Computed values

At the PBEsol on r²SCAN geometries level, one impact of a neutral 50 eV Ar atom on β-Si3N4(0001), 6.0 nm⁻² NH2 + 6.0 nm⁻² NH, + 5.3 nm⁻² HCl (incident along the normal, aimed at a point 0.1 Å from the highest Si atom, on a line that passes 1.22 Å from H 4.1 Å above the top and 0.33 Å from H 3.1 Å above the top, slab at 0 K) (remark: not checked against measurements; a longer run might end differently; one trajectory, not a mean) shows a lasting energy change (of the relaxed slab holding the Ar and whatever left it, at rest, over the untouched slab and the free projectile) of 1.09 eV.

According to PBEsol on r²SCAN geometries, one impact of a neutral 50 eV Ar atom on F-passivated 2×1 Si(100) surface with each dimer atom capped by a single F (incident at 75° from the normal, on a line that passes 1.24 Å from F 1.5 Å above the top and 0.74 Å from F 1.5 Å above the top, slab at 0 K) (remark: not checked against measurements; one trajectory, not a mean) has a lasting energy change (of the relaxed slab and whatever left it, at rest, over the untouched slab and the free projectile) of 1.04 eV.

According to r²SCAN+rVV10 on r²SCAN geometries, one impact of a neutral 25 eV Ar atom on hydroxylated monoclinic HfO2(-111), with 2.3 terminal OH and 2.3 bridging OH per nm², after 4.6 exchanges per nm² of OH for F (incident along the normal, on a line that passes 1.81 Å from O 0.2 Å below the top and 0.91 Å from O 1.0 Å below the top, slab at 0 K) (remark: not checked against measurements; one trajectory, not a mean; too near zero to tell its sign) has a lasting energy change (of the relaxed slab and whatever left it, at rest, over the untouched slab and the free projectile) of 0.00 eV.

At the r2SCAN level, one impact of a neutral 50 eV Ar atom on non-crystalline SiO2 with F, in reconstructed form (incident along the normal, on a line that passes 0.81 Å from F at the top and 1.47 Å from Si 1.3 Å below the top, slab at 0 K) (remark: not checked against measurements; a longer run might end differently; one trajectory, not a mean; a learned potential made the glass) shows a lasting energy change (of the relaxed slab holding the Ar and whatever left it, at rest, over the untouched slab and the free projectile) of 2.98 eV.